First-principles data

| crystal | symmetry | theory | volume-normalized absorption cross section of a small nanosphere in water (400–700 nm) [μm²/μm³] | volume-normalized absorption cross section of a small nanosphere in water (700–1350 nm) [μm²/μm³] |
|---|---|---|---|---|
| Hf2TiIr2In3 intermetallic | Amm2, no. 38 | r²SCAN | 12 | 3.5 |
| Pt2AgB2 | I4/mmm | r²SCAN | 13 | 7.7 |
| Mg4NbRh5 intermetallic | P4/mmm, no. 123 | r²SCAN | 18 | 5.7 |
| La6CoGa2 | P-62m | r²SCAN | 15 | 4.0 |
| La4Mg intermetallic | R-3m, no. 166 | r²SCAN | 16 | 3.7 |
| MgFeRhPd intermetallic | F-43m, no. 216 | r²SCAN | 13 | 5.4 |
| Y3Ir2Zn9 intermetallic | Immm, no. 71 | r²SCAN | 21 | 4.4 |
| La3Ni7Ge4 | C2/m | r²SCAN | 17 | 4.9 |
| K5Pb2S5 (potassium lead sulfide) | C2/m, no. 12 | r2SCAN+rVV10 | 6.9 | 5.1 |
| CaAgAu4 intermetallic | F-43m, no. 216 | r²SCAN | 25 | 3.7 |
| Zr5As2Te4 | R-3m | r2SCAN+rVV10 | 18 | 5.1 |
| Ba2RhPdZn6 intermetallic | Fm-3m, no. 225 | r²SCAN | 14 | 11 |
| Sc2Nb2C3 (scandium niobium carbide) | C2/m, no. 12 | r²SCAN | 15 | 8.5 |
| La2PdAl3 | R-3m | r²SCAN | 16 | 3.9 |
| Ba3Au4Zn2Al2 intermetallic | P-3m1, no. 164 | r²SCAN | 25 | 6.7 |
| HoB4 (holmium boride) | P4/mbm, no. 127 | r²SCAN | 21 | 8.3 |
| CaSnAs | P4/nmm | r2SCAN+rVV10 | 20 | 9.2 |
| Sr2CaPd2 intermetallic | Immm, no. 71 | r²SCAN | 32 | 7.6 |
| Mo4ZnGeC2 | P-6m2 | r²SCAN | 12 | 4.3 |
| Cu3ZrTe4 (copper zirconium telluride) | P-43m, no. 215 | r2SCAN+rVV10 | 5.9 | 6.0 |
| RuCaAsF | P4/nmm, no. 129 | r²SCAN | 15 | 3.9 |
| Cs3Tl2AgBr9 (cesium thallium silver bromide) | P-3m1, no. 164 | r2SCAN+rVV10 | 17 | 8.6 |
| L12 Ti3Al | Pm-3m | r²SCAN | 14 | 4.7 |
| Zr2Ni4GaSb (zirconium nickel gallium antimonide) | P-3m1, no. 164 | r²SCAN | 11 | 5.4 |
| Zr5Si3Bi | P63/mcm | r²SCAN | 12 | 4.3 |
| Sc3Ni4Sn2Si2 (scandium nickel tin silicide) | Immm, no. 71 | r²SCAN | 14 | 5.0 |
| La3MgGa2 intermetallic | P-3m1, no. 164 | r²SCAN | 15 | 3.9 |
| Hf4Rh7Si6 (hafnium rhodium silicide) | Im-3m, no. 229 | r²SCAN | 9.4 | 2.3 |
| CaZn3Ga2 intermetallic | Immm, no. 71 | r²SCAN | 10 | 4.1 |
| ZrMoMn4 intermetallic | F-43m, no. 216 | r²SCAN | 11 | 3.8 |
| BaIr2As2 | C2/c | r²SCAN | 16 | 5.4 |
| ordered Zr0.5Ti0.5Sb0.5P0.5 | P-3m1, no. 164 | r²SCAN | 12 | 5.8 |